Simulation summary

Within DFT-LDA, ordered GaP0.8As0.2(100) surface in Imm2 (film thickness 3.9 Å) is found to have an electron affinity of 3.89 eV.

A sheet of 1T-HfSe2 in P-3m1 (1L) was studied in r2SCAN meta-GGA, where its electron affinity equals 4.96 eV.